First-principles data

* orthorhombic TiCuB (001) in Cmcm, no. 63, 7.5-Å-thick slab: PBEsol density of states within about 0.2 eV of the Fermi level 0.530 states/eV per atom
* monoclinic V10Mo (001) in C2/m, no. 12, 5.6-Å-thick slab: HISS density of states within about 0.2 eV of the Fermi level 0.496 states/eV per atom
* orthorhombic ordered CoNiGe0.5Si1.5 (110) in Fmm2, no. 42, 4.4-Å-thick slab: PBEsol density of states within about 0.2 eV of the Fermi level 0.861 states/eV per atom, largest spin moment on one atom 0.000 μB
* rhombohedral ordered W0.6Mo0.4 in R-3m, no. 166: r2SCAN+rVV10 density of states within about 0.2 eV of the Fermi level 0.436 states/eV per atom